First-principles data

crystal; space group; theory; remark; E_form [eV atom⁻¹]; experiment
tetragonal LiOH; No. 129; DFT-PBE; doubtful: it includes the strain energy of another functional's geometry; -1.55; formation enthalpy -487.2 kJ/mol, or -1.683 eV/atom (tetragonal, 298 K)